With ωB97X-D3(BJ), we obtain for gaseous Se(iPr)Cl⁻ (doublet, anion of: chloro(isopropyl)selenium) an E_ZPE of 2.582 eV.
With ωB97X-D3(BJ), we obtain for gaseous ReO(NH2)⁺ (quartet, cation of: amidooxorhenium) an E_ZPE of 0.778 eV, a smallest harmonic wavenumber of 225 1/cm and a highest harmonic vibrational frequency of 3584 1/cm.
Calculations on gaseous GeCl4(PMe3) (name: tetrachloro(trimethylphosphine)germanium) with ωB97X-D3(BJ) yield an E_ZPE of 3.312 eV.
Calculations on gaseous ZnCl2(CO) (name: carbonyldichlorozinc) with ωB97X-D3(BJ) yield an E_ZPE of 0.243 eV, a smallest harmonic wavenumber of 44 1/cm and a highest harmonic vibrational frequency of 2294 1/cm.